Q: What does r2SCAN+rVV10 give for trigonal C₂NaPtRb (P3̄m1, trigonal)?
A: The total magnetic moment per atom is 0.00 μ_B/atom.

Task: estimate the r2SCAN result for monoclinic FeIrO₆Sr₂ (C2/m, monoclinic) (remark: the magnetic order is undecided).
Answer: total magnetic moment per atom 0.50 μ_B/atom

Task: estimate the r2SCAN+rVV10 result for orthorhombic F₃OTa (P2₁2₁2₁, orthorhombic).
Answer: total magnetic moment per atom 0.00 μ_B/atom

Task: estimate the r2SCAN+U result for trigonal Cr₇O₁₂ (P312, trigonal).
Answer: total magnetic moment per atom 0.63 μ_B/atom

Q: What does r2SCAN give for trigonal NiS₆Ti₃ (P3̄1c, trigonal)?
A: The total magnetic moment per atom is 0.03 μ_B/atom.

Q: What does r2SCAN give for LaMoAsH (P4/nmm)?
A: The total magnetic moment per atom is 0.00 μ_B/atom.

Q: What does r2SCAN give for orthorhombic Ba₂Bi₂Zn (Pmmn, orthorhombic)?
A: The total magnetic moment per atom is 0.00 μ_B/atom.

Q: What does r2SCAN give for monoclinic Au₂BiCs₂ (C2/c, monoclinic)?
A: The total magnetic moment per atom is 0.00 μ_B/atom.

Task: estimate the r2SCAN result for hexagonal IK (P6₃/mmc, hexagonal).
Answer: total magnetic moment per atom 0.00 μ_B/atom

Q: What does r2SCAN give for tetragonal CoH₇K₂ (P4₂nm, tetragonal)?
A: The total magnetic moment per atom is 0.00 μ_B/atom.

Task: estimate the r2SCAN+U result for Ca2Mn2ScO7 (P1) (remark: the magnetic order is undecided).
Answer: total magnetic moment per atom 0.58 μ_B/atom

Q: What does r2SCAN give for monoclinic CGdN₅W₃ (Cm, monoclinic)?
A: The total magnetic moment per atom is 0.69 μ_B/atom.

Task: estimate the r2SCAN+U result for SrMo2O4 (Cmcm).
Answer: total magnetic moment per atom 0.00 μ_B/atom

Q: What does HSEsol give for triclinic LiMoO₂ (P1̄, triclinic)?
A: The total magnetic moment per atom is 0.00 μ_B/atom.

Q: What does r2SCAN+rVV10 give for orthorhombic STl (Cmce, orthorhombic)?
A: The total magnetic moment per atom is 0.00 μ_B/atom.

Q: What does r2SCAN+rVV10 give for trigonal CuEu₂GaSn₂ (P3m1, trigonal) (remark: the magnetic order is undecided)?
A: The total magnetic moment per atom is 2.34 μ_B/atom.

Task: estimate the r2SCAN result for cubic AlFe₂Ti (Fm3̄m, cubic).
Answer: total magnetic moment per atom 0.29 μ_B/atom
In experiments on AlFe2Ti (phase not stated), the saturation moment per atom is 0.0275 μB (4.2 K).

Task: estimate the r2SCAN result for U2WOs2 (Cmcm).
Answer: total magnetic moment per atom 0.00 μ_B/atom

Task: estimate the r2SCAN+U result for CsWCl5 (P4/m).
Answer: total magnetic moment per atom 0.00 μ_B/atom

Q: What does HSE06 give for plattnerite (O₂Pb)?
A: The total magnetic moment per atom is 0.00 μ_B/atom.

Task: estimate the r2SCAN result for monoclinic HMnN₃Sr₃ (P2₁/m, monoclinic).
Answer: total magnetic moment per atom 0.00 μ_B/atom

Q: What does r2SCAN+U+rVV10 give for monoclinic CoI₆P₂ (C2/c, monoclinic)?
A: The total magnetic moment per atom is 0.00 μ_B/atom.

Q: What does r2SCAN+rVV10 give for rhombohedral Cr₅Cu₂Se₈ (R3̄m, rhombohedral)?
A: The total magnetic moment per atom is 1.07 μ_B/atom.

Task: estimate the r2SCAN result for rhombohedral H₃LiMn (R3c, rhombohedral).
Answer: total magnetic moment per atom 0.00 μ_B/atom